First-principles data

SevenNet-l3i5 (machine-learned potential) run on GaAl5As6 (Pmm2, #25), As_Al[0] center (site 3 of 3), 24-atom cell, from the pure elements finished: formation energy E_f = 1.58 eV
PET-OMat-S (machine-learned potential) run on WNbSe2Te2 (P3m1, #156), V_Te[0] center (next to 3 Nb), 24-atom cell, from the pure elements (remark: doubtful: it includes the strain energy of another functional's geometry) finished: formation energy E_f = 1.70 eV
PBE run on Hg3STe2 (P3m1), neutral Hg-on-S antisite, 24-atom cell, from the pure elements finished: formation energy E_f = 0.84 eV
PET-MAD-S 1.6 (machine-learned potential) run on InBNSb (R3m, #160), Sb_In[0] center, 28-atom cell, from the pure elements finished: formation energy E_f = 2.23 eV
PBE run on RuCuAl (Fmmm, #69), Ru_Cu[0] center, 24-atom cell, from the pure elements (remark: doubtful: it includes the strain energy of another functional's geometry) finished: formation energy E_f = 0.58 eV
PBE run on In2GaAl3N6 (Cm), neutral F interstitial, 36-atom cell, from the pure elements finished: formation energy E_f = 0.08 eV
WC run on lithium iron arsenide (P4/nmm, #129), V_Fe[0] center, 24-atom cell, from the pure elements (remark: doubtful: it includes the strain energy of another functional's geometry) finished: formation energy E_f = 0.85 eV
PBEsol run on Ta4CN (P-3m1, #164), V_N[0] center, 24-atom cell, from the pure elements finished: formation energy E_f = 3.56 eV